Computed values

formula & space group & system & theory & work function φ [eV] \\
\hline
HfTiN & Pmn21 & (010) surface & DFT (r2SCAN) & 3.29 \\
Ta8Ru(211) slab & I4/mmm & - & r2SCAN+rVV10 & 4.30 \\
Ni3Be2Si & P-3m1 & (10-12) surface, no spin & DFT (PBEsol) & 5.13 \\
Sr2Ni5Zn5 & Pmmm & (001) surface, no spin & DFT (r2SCAN) & 2.81 \\
spinel mercury chromite(100) slab & - & - & DFT (r2SCAN) & 5.11 \\
Zr4NiCu(103) slab & I422 & NM calculation & DFT (r2SCAN) & 3.74 \\
CaAu2(011) slab & Imma & - & r2SCAN+rVV10 & 3.83 \\
ErNiSn & Pnma & (101) surface, no spin & DFT (r2SCAN) & 3.34 \\